Calculated properties

crystal, method, remark, result
non-crystalline 64.7HfO2·11.6Al2O3·19.7ZrO2·4Nb2O5, r2SCAN+rVV10, a learned potential made the glass, ρ 7.368 g cm⁻³; E 140 GPa; cation coordination number (mean) 6.02; avg. bond length 2.055 Å; formation energy -3.55 eV atom⁻¹
non-crystalline 63.9Y2O3·36.1ZrO2, r2SCAN+rVV10, a learned potential made the glass, ρ 5.114 g cm⁻³; E 103 GPa; cation coordination number (mean) 6.08; avg. bond length 2.249 Å; formation energy -3.78 eV atom⁻¹
non-crystalline Ge13Te37Se50, r2SCAN+rVV10, a learned potential made the glass, ρ 4.882 g cm⁻³; E 16.0 GPa; mean number of nearest neighbours 2.35; avg. bond length 2.533 Å; formation energy -0.0151 eV atom⁻¹
amorphous Fe69P24B7, r2SCAN meta-GGA, a learned potential made the glass, ρ 6.842 g cm⁻³; mean number of nearest neighbours 11.6; avg. bond length 2.504 Å; formation energy -0.134 eV atom⁻¹
non-crystalline Sb40Se47S13, r2SCAN+rVV10, a learned potential made the glass, ρ 5.006 g cm⁻³; E 19.9 GPa; mean number of nearest neighbours 2.50; avg. bond length 2.611 Å; formation energy -0.201 eV atom⁻¹
amorphous La75Mg25 oxide, r2SCAN+rVV10, a learned potential made the glass, ρ 5.685 g cm⁻³; E 80.3 GPa; cation coordination number (mean) 5.77; avg. bond length 2.366 Å; formation energy -3.45 eV atom⁻¹
non-crystalline Al0.5Si0.35Zr0.15O1.524N0.151, r2SCAN+rVV10, a learned potential made the glass, ρ 3.264 g cm⁻³; E 120 GPa; cation coordination number (mean) 4.52; avg. bond length 1.824 Å; formation energy -2.98 eV atom⁻¹
amorphous Si37Sb20Te43, r2SCAN+rVV10, a learned potential made the glass, ρ 4.617 g cm⁻³; E 25.5 GPa; mean number of nearest neighbours 2.99; avg. bond length 2.593 Å; formation energy 0.0691 eV atom⁻¹